Simulation summary

Formula  Space group  Functional  Remark  Formation energy referenced to the Amm2 phases of BaBF5 and SrBF5 [meV atom⁻¹]
B2 Ba1 F10 Sr1  Imm2, orthorhombic  DFT-PBEsol  doubtful: the cell and its end members may not have kept one structure  1.612